Computed values

HfTi₂Fe₆Sn₃ (Immm) by SCAN (remark: doubtful: it includes the strain energy of another functional's geometry) -> formation energy -0.2 eV/atom
TaSn3S5Se3 (Pm) by SOGGA (remark: doubtful: it includes the strain energy of another functional's geometry) -> formation energy -0.5 eV/atom
SrAlPt₂Sn (I4̄m2) by DFT-r2SCAN -> formation energy -0.9 eV/atom
VZr2Se6 (P-31m) by rVV10 -> formation energy -1.0 eV/atom
Pd₂InF₈ (C2/m) by vdW-DF-cx (remark: doubtful: it includes the strain energy of another functional's geometry) -> formation energy -1.7 eV/atom
Al5N3As2 (R3m) by DFT (LDA) (remark: doubtful: it includes the strain energy of another functional's geometry) -> formation energy -0.9 eV/atom
CaPdLiZn (R3m) by DFT-HSE06 -> formation energy -0.5 eV/atom
Cu₂Pb₃Se₂Te₃ (R3m) by DFT-PBEsol -> formation energy -0.2 eV/atom
MgScIrPt (P4mm) by PET-MAD-S 1.6 (machine-learned potential) -> formation energy -1.0 eV/atom
LaPdGeO (P4/nmm) by rev-vdW-DF2 -> formation energy -1.6 eV/atom
Li₄Cu (I4/mmm) by DFT-HSE06 -> formation energy 0.0 eV/atom
Ga₂Al₂As₃P (R3m) by DFT (LDA) -> formation energy -0.4 eV/atom
ordered MgGe₀.₅Sn₀.₅ (I4/mmm) by SCAN+rVV10 -> formation energy -0.1 eV/atom
ordered BeSe₀.₅Te₀.₅ (I4̄2d) by PET-OMAD-S (machine-learned potential) -> formation energy -0.6 eV/atom
K₃Ag₃As₂ (R3̄m) by DFT (LDA) -> formation energy -0.4 eV/atom
SnSi₅ (I4̄m2) by DFT (LDA) (remark: doubtful: it includes the strain energy of another functional's geometry) -> formation energy 0.1 eV/atom